Sc3Zr5N8 in R-3m by r2SCAN meta-GGA => 3d orbital population per Sc atom (occupied states) 1.5, occupied Sc 3d band centre relative to EF -4.06 eV, 4d orbital population per Zr atom (occupied states) 2.4, occupied Zr 4d band centre relative to EF -4.34 eV, 2p orbital population per N atom (occupied states) 4.2, occupied N 2p band centre relative to EF -4.87 eV
K6GaBi3 in P21/m by r2SCAN+rVV10 => 3p orbital population per K atom (occupied states) 6.0, band center ε_3p − E_VBM of occupied K states -15.15 eV, 4s orbital population per Ga atom (occupied states) 1.2, band center ε_4s − E_VBM of occupied Ga states -6.08 eV, 4p orbital population per Ga atom (occupied states) 2.1, 6s orbital population per Bi atom (occupied states) 1.7